* TiIr [Pm-3m], at 8 GPa: DFT-LDA power reflection coefficient at 589 nm 46.23 %, refractive index at 589 nm 3.827, extinction coefficient at 589 nm 2.273, refractive index at 193 nm 1.134, extinction coefficient at 193 nm 2.583
* Zr8Ir5RhMn2 [Cm]: PET-OMat-S (machine-learned potential) heat of formation -0.63 eV/atom
* Mg3WPd12 [P4/mmm], pressure: 3 GPa: MACE-MPA-0 (machine-learned potential) volume 15.3 Å^3/atom
* CaLu2O4 [Fd-3m]: DFT (PBEsol) (remark: without LO-TO splitting) ω_max(Γ) 578 cm^-1